DFT results

## monoclinic Ag1 Au1 Cu1 Zn4 (space group P2/m)
SG4 results
remark: doubtful: it includes the strain energy of another functional's geometry
mixing enthalpy with respect to R-3m Au<sub>2</sub>AgZn<sub>4</sub> and R-3m Cu<sub>2</sub>AgZn<sub>4</sub>: 19.90 meV atom⁻¹